Task: estimate the r2SCAN molecular dynamics result for the recoil ejection of WCl from the surface of initially bare W(110), then modified (added Cl: 1.2 per nm²) (kick along the outward normal to the group WCl as a whole with ligands that it shared with its neighbours, which has 10 W-W and 2 Cl-W bonds to the surface and whose W lies 1.91 Å below the highest atom, 0.85 nm² cell at 0 K, one trajectory after a recoil of 11.95 eV).
Answer: ΔE_pot at 175.95 fs 9.86 eV, ΔE_pot at 242.75 fs 10.14 eV and ΔE_pot at 349.92 fs 10.31 eV

Task: estimate the rev-vdW-DF2 result for the band of the antisymmetric Si-O stretch of O bonded to two Si (one mode per cell) at the reacting site after the step O-SiMe3* + Si2Cl6 → O-Si(SiCl3)Cl2* + SiMe3Cl (earlier: SiMe3(NMe2) binds at O-H and loses NMe2 as HNMe2; SiCl3 = trichlorosilyl) on α-cristobalite SiO2(101) with a single-silanol density of 4.9 nm⁻² (1.6 nm² cell) (remark: the product may have lower forms).
Answer: mean bond distance of the stretching bonds 1.633 Å

Q: What does harmonic transition-state theory on r2SCAN+rVV10//rev-vdW-DF2 give for the reaction CoCp(CO)2* → CoCp(CO)* + CO* on Si-terminated CoSi2(111) precovered with 16.1 Si per nm² (1.49 nm² cell) (remark: the same calculation in rev-vdW-DF2 missed its lab check on clean surfaces' barriers; may be too fast, as any rise to the separated fragments isn't counted)?
A: The log10(k_f/s⁻¹) at 200 °C is 3.5, the log10(k_f/s⁻¹) at 300 °C is 5.3, the log10(k_f/s⁻¹) at 400 °C is 6.5 and the log10 of the reaction probability per gas-surface collision at 300 °C is -3.5.

Task: estimate the r2SCAN+rVV10 result for a wurtzite-phase Al0.67Sc0.33N(0001) layer between two molybdenum (110) contacts held at the same potential (8 cation planes thick, ordered alloy with zigzag chains of the rarer cation, bcc Mo strained to fit the film, abrupt single-domain model, polarized from bottom to top, with one N vacancy in the outermost layer at the bottom interface, one per 83 Å², neutral cell) (remark: not checked against measurements).
Answer: formation energy of a vacancy with respect to N2 at 0 K, without correction 2.59 eV, number of electrons donated by the defect to the bottom electrode's own atoms (Bader analysis) 1.02 and excess Bader electron count due to the defect, summed over the top electrode's own atoms 0.00

Task: estimate the transition-state theory with Eckart tunneling on r2SCAN-D4//ωB97X-D3(BJ) result for the gas-phase protolysis Sc(MeCp)3 + HCOOH → Sc(HCOO)(MeCp)2 + MeCpH (MeCpH: 1-methylcyclopentadiene) (remark: the same calculation in ωB97M-V missed its lab check on rates; overstated, as the saddle lies below the reactants).
Answer: log₁₀[k_∞(100 °C)/(cm³ molec⁻¹ s⁻¹)] -9.5, log₁₀[k_∞(200 °C)/(cm³ molec⁻¹ s⁻¹)] -9.4, log₁₀[k_∞(300 °C)/(cm³ molec⁻¹ s⁻¹)] -9.7 and log₁₀[k_∞(400 °C)/(cm³ molec⁻¹ s⁻¹)] -10.2

Task: estimate the TASK on r2SCAN geometries result for In-site-doped InN (P63mc, [Sn]/([Sn]+[In]) = 6.25%, N_Sn = 2.0×10²¹ cm⁻³) (periodic array of neutral dopants, at the undoped r2SCAN lattice, no spin-orbit coupling) (remark: the same calculation in HSE06 missed its lab check).
Answer: theoretical shift in bandgap energy from the undoped to the doped crystal (host-like band edges) -0.189 eV

Q: What does G0W0@ωB97X-D3(BJ)//ωB97X-D3(BJ) give for gaseous Ir(NMe2) (name: (dimethylamido)iridium) (remark: not checked against measurements)?
A: The negative of the energy of occupied level 1 relative to vacuum, counted from the highest, degenerate levels grouped is 7.2 eV, the negative of the energy of occupied level 2 relative to vacuum, counted from the highest, degenerate levels grouped is 7.5 eV, the negative of the energy of occupied level 3 relative to vacuum, counted from the highest, degenerate levels grouped is 7.9 eV, the negative of the energy of occupied level 4 relative to vacuum, counted from the highest, degenerate levels grouped is 8.1 eV, the negative of the energy of occupied level 5 relative to vacuum, counted from the highest, degenerate levels grouped is 8.7 eV and the negative of the energy of occupied level 6 relative to vacuum, counted from the highest, degenerate levels grouped is 8.9 eV.

Q: What does LAK with a full core hole on r2SCAN geometries give for a hydroxyl's O at interstitial H (charge +1) in amorphous In-Ga oxide (In:Ga = 1:2) (remark: such values missed their lab check; a learned potential made the glass; some sites aren't minima in HSE06; some sites include a lasting rearrangement of the glass)?
A: The O K-edge NEXAFS centroid position (528 to 548 eV, broadened by 1 eV, energy axis calibrated on the experimental ZnO peak, mean of the 7 absorbing sites with a first coordination shell of 2 Ga) is 539.67 eV, the centroid of the O K-edge X-ray absorption spectrum from 528 to 548 eV, broadened by 1 eV, aligned to the experimental peak of ZnO and averaged over the 7 O sites coordinated by 2 In and 1 Ga is 539.57 eV, the centroid of the O K-edge X-ray absorption spectrum from 528 to 548 eV, broadened by 1 eV, aligned to the experimental peak of ZnO and averaged over the 10 O sites coordinated by 1 In and 1 Ga is 539.44 eV, the centroid of the O K-edge X-ray absorption spectrum from 528 to 548 eV, broadened by 1 eV, aligned to the experimental peak of ZnO and averaged over the 4 O sites coordinated by 1 In and 2 Ga is 539.73 eV, the shift in the O K-edge absorption threshold from that of the same atom with no defect, average of 32 sites is 1.82 eV and the O K-edge absorption onset shift relative to the same atom without the defect, minimum over 32 sites is 0.70 eV.

Task: estimate the LDA on PBEsol geometries result for randomly distributed Ta_Al substitutional defects in nickel monoaluminide (NiAl) (Pm-3m) (6.1 per 100 lattice sites, or 12% of the Al sites, begun with parallel moments).
Answer: density of states at the Fermi level 0.44 states/(eV atom)

Q: What does ωB97M-V//ωB97X-D3(BJ) give for the gas-phase dissociation Ti(OMe)4(AsH3)⁻ (in loosely held pieces) → Ti(OMe)3(AsH3)⁻ + OCH3 (remark: not checked against measurements; a ground state's spin is unsure)?
A: The D(0 K) is 4.29 eV.

Task: estimate the DFT-r2SCAN result for Ca on Ga's site next to P on N's site in wurtzite GaN (P63mc) (net spin 0 μB at charge +3 and 1 μB at charge +2, in a metastable form at charge +3) (remark: it has rearranged away from the named sites; one charge is never the lowest (negative U); the same atoms are lower as another defect; one charge would lose its carrier to a band; from an extrapolated curve; such barriers missed their lab check, and real ones can be far lower).
Answer: classical electron-capture energy barrier from the crossing of the configuration-coordinate curves, initial charge +3 2.18 eV

Task: estimate the RPBE//rev-vdW-DF2 result for the reaction MoH2Cp2(g) + 3 SiH3Cl(g) → MoSi2(s) + cyclo[CH(SiCl3)CHCHCHCH](g) + CpH(g) + 5 H2(g) (remark: this method missed its lab check, putting depositions too far uphill).
Answer: electronic energy change of the reaction, ΔE -1.46 eV, reaction Gibbs energy at 200 °C with all gaseous species at partial pressures of 1 bar -3.08 eV, reaction Gibbs energy at 300 °C with all gaseous species at partial pressures of 1 bar -3.39 eV and reaction Gibbs energy at 400 °C with all gaseous species at partial pressures of 1 bar -3.71 eV

Task: estimate the RPBE on rescaled r2SCAN geometries result for decohesion at a (111) layer of cobalt atoms substituting for rhodium in metallic rhodium (Rh) (Fm-3m) (4.0 Co per nm² or 1 per 4 primitive cells of the plane, neutral cell, cut between atomic planes 2.19 Å apart) (remark: not checked against measurements).
Answer: change in unrelaxed cleavage energy per Co atom with respect to the pristine crystal 0.04 eV, rigid-block cohesive strength estimated at the separation of maximum traction in r2SCAN 29.4 GPa and peak traction change Δσ_max/σ_max,0 relative to the pure crystal (estimated at the r²SCAN peak opening) -1.3 %

Q: What does DFT-HSE06 give for boron replacing tellurium (BTe) in rhombohedral bismuth(III) telluride (on the 6c site with 3 Bi + 2 Te neighbours at a mean 3.36 Å) (remark: spin-orbit coupling matters here, and is left out; an unsure finite-size correction; this method missed its lab check)?
A: The transition level (5+/1-) above E_v is 0.41 eV and the transition level (5+/1-) below E_c is 0.46 eV.

Task: estimate the DFT-HSE06 result for the lanthanum–vacancy complex (LaHf–VO) in hafnon (hafnium orthosilicate) (charge +2, spin 1/2, about C1 symmetry, nucleus: O with 1 Si at 1.65 Å and 2 Hf at 2.16 to 2.28 Å, 2.28 Å from the atom with the most spin) (remark: the defect's images may have set the spin's place).
Answer: a_iso(¹⁷O) -49.7 MHz, ¹⁷O dipolar hyperfine coupling T (A∥ = a_iso + 2T) -50.8 MHz, ¹⁷O quadrupolar coupling constant C_Q 3.75 MHz, quadrupolar asymmetry parameter η_Q 0.74, local spin population from Voronoi analysis 0.302 electrons and net s-electron spin within the atom's projector augmented-wave sphere 0.008 electrons

Task: estimate the r2SCAN+rVV10 with HSE06 band edges result for interstitial phosphorus (P_i) in cristobalite-like germanium diselenide (I-42d) (remark: a lower state may be missing; the guest may have taken a host atom's site).
Answer: zero-phonon energy for electron capture at a centre of charge +1 1.21 eV, reorganisation energy λ for electron capture by a centre of charge +1 0.75 eV, average phonon energy for electron capture in charge state +1 17 meV and classical CC-diagram barrier to nonradiative electron trapping by a defect of charge +1 0.07 eV